Calculated properties

| crystal | space group | system | functional | Bader charge on V in the most stable configuration [e] | magnetic moment of V in the lowest-energy state [μ_B] | ΔV_rel (ground state) [Å³] | minimum V-C distance in the ground state [Å] | minimum V-Mo distance in the ground state [Å] |
|---|---|---|---|---|---|---|---|---|
| MoC | P-6m2 | interstitial vanadium diffusion | DFT (r2SCAN) | 0.70 | 0 | 14.3 | 2.17 | 2.25 |